Simulation summary

amorphous InGaZnO4 cooled from the melt at 270 K/ps, In atom (with a share of the trapped electrons; neighbours O at 2.11, 2.15, 2.17 and 2.18 Å; nearest metal Ga at 3.03 Å; 1.98 Å from the defect) at an O vacancy (charge 0; the missing O was bonded to 2 In and 1 Ga; nearest metals Ga at 1.7 Å, In at 2.0 Å, In at 2.5 Å, Zn at 2.9 Å and In at 3.0 Å)
functional: HSE06 ΔSCF on r2SCAN geometries
remark: not checked against measurements; a learned potential made the glass
In 3d chemical shift in binding energy, referenced to the average of all In sites in the defect-free film: -0.35 eV